Rb$_2$OsF$_2$Br$_4$ [C2/m], gallium-for-osmium substitution, substitution level 1/4 by HSE06 hybrid DFT (remark: doubtful: it includes the strain energy of another functional's geometry) → substitution energy -1.7 eV
Ti5Al2C2N [R-3m], Hf substituting for Ti (next to 3 C), 1 in 20 by r2SCAN meta-GGA → substitution energy 0.4 eV
Ni$_2$B [I4/mcm], scandium-for-nickel substitution, substitution level 1/16 by OFR2 (remark: doubtful: it includes the strain energy of another functional's geometry) → substitution energy -0.1 eV
tilasite (CaMgAsO$_4$F), bismuth-for-calcium substitution, substitution level 1/4 by HSE06 hybrid DFT → substitution energy 6.7 eV
AlB2-type YB$_2$, aluminum-for-boron substitution, substitution level 1/16 by SevenNet-l3i5 (machine-learned potential) → substitution energy 1.3 eV
Ir$_3$Pt [C2/m], palladium-for-platinum substitution, substitution level 1/9 by DFT (PBEsol) → substitution energy 0.0 eV
AgNCO [R-3], arsenic-for-nitrogen substitution, substitution level 1/12 by TPSS (remark: doubtful: it includes the strain energy of another functional's geometry) → substitution energy 1.8 eV
AlB2-type HfB$_2$, iron-for-hafnium substitution, substitution level 1/8 by TM (remark: doubtful: the run may have ended in a false, metastable or unconverged electronic or spin state) → substitution energy 4.6 eV
Pt3Au2 [P-3m1], Cu substituting for Au, 1 in 14 by DFT (PBEsol) → substitution energy -0.4 eV
Ca$_2$SnO$_4$ [Pbam], tellurium-for-calcium substitution, substitution level 1/8 by DFT (PBEsol) → substitution energy 6.3 eV
D011 NiAl$_3$, zinc-for-nickel substitution, substitution level 1/8 by r2SCAN meta-GGA → substitution energy 2.1 eV
Nb$_3$CrAl$_2$C$_2$ [P3m1], indium-for-aluminum substitution (15-fold site), substitution level 1/8 by r2SCAN meta-GGA → substitution energy 0.5 eV
SrHfCu$_4$Al$_2$ [P-6m2], cobalt-for-copper substitution (7-fold site), substitution level 1/16 by HSE06 hybrid DFT → substitution energy 0.9 eV
Si [P2$_1$/m], phosphorus at a substitutional site (site 6 of 9), substitution level 1/36 by DFT (PBEsol) (remark: doubtful) → substitution energy 0.1 eV
Sr$_2$SiO$_4$ [Fddd], tin-for-silicon substitution, substitution level 1/6 by HSE06 hybrid DFT → substitution energy 5.4 eV
cubic ZrV$_2$O$_7$ [Pa-3], arsenic-for-oxygen substitution (next to 1 V), substitution level 1/28 by r2SCAN meta-GGA → substitution energy 5.7 eV
Ti$_2$IrPtCu$_2$Al$_2$ [P-4m2], lead-for-aluminum substitution, substitution level 1/8 by vdW-DF3-opt2 (remark: doubtful: it includes the strain energy of another functional's geometry) → substitution energy 2.2 eV
V2GaC [P63/mmc], Nb substituting for Ga, 1 in 8 by MACE-MPA-0 (machine-learned potential) → substitution energy 0.9 eV
In$_3$Cu$_2$Co$_2$Sb$_3$ [P3m1], gallium-for-cobalt substitution (next to 1 Cu, 1 In and 6 Sb), substitution level 1/6 by r2SCAN-L (remark: doubtful: it includes the strain energy of another functional's geometry) → substitution energy 0.2 eV
MgTiNi2Sb2 [I-42d], Co substituting for Ni, 1 in 8 by r2SCAN meta-GGA → substitution energy 0.7 eV
Tl$_2$Hg$_3$Se$_4$ [C2/c], sulfur-for-selenium substitution (site 1 of 2), substitution level 1/16 by SG4 (remark: doubtful: it includes the strain energy of another functional's geometry) → substitution energy 0.1 eV
Ca2Pd3Si [R-3m], Ge substituting for Si, 1 in 4 by r2SCAN meta-GGA → substitution energy 0.1 eV
Y$_2$ZnAl [Amm2], tin-for-zinc substitution, substitution level 1/6 by PET-OMAD-S (machine-learned potential) → substitution energy -1.1 eV
Sn3Si3N8 [C2], Ga substituting for Si (site 2 of 2), 1 in 6 by DFT (PBEsol) → substitution energy 2.2 eV
Ti$_2$Cu$_3$Al [P6$_3$/mmc], tin-for-aluminum substitution, substitution level 1/6 by r2SCAN meta-GGA → substitution energy 0.5 eV
HgZn3O4 [Pmn21], N substituting for O (site 2 of 3), 1 in 16 by r2SCAN+D3(BJ) → substitution energy 4.4 eV
cinnabar (HgS) [P3221], Si substituting for Hg, 1 in 12 by rVV10 → substitution energy 0.8 eV
Sr$_5$Bi$_3$ [P6$_3$/mcm], yttrium-for-strontium substitution (3-fold site), substitution level 1/20 by r2SCAN meta-GGA → substitution energy 0.7 eV
CaAg$_4$Al$_6$ [P-6m2], cadmium-for-silver substitution (9-fold site), substitution level 1/12 by vdW-DF-C09 (remark: doubtful: it includes the strain energy of another functional's geometry) → substitution energy 0.9 eV
CsCdInP$_2$ [C2/m], sulfur-for-phosphorus substitution (3-fold site), substitution level 1/12 by r2SCAN meta-GGA → substitution energy -0.7 eV
ZnTiSiO$_5$ [Cc], cadmium-for-zinc substitution, substitution level 1/4 by r2SCAN+D3(BJ)-ATM → substitution energy 0.5 eV
YAlCO [P63mc], Si substituting for C, 1 in 8 by DFT-LDA (remark: doubtful: it includes the strain energy of another functional's geometry) → substitution energy 1.4 eV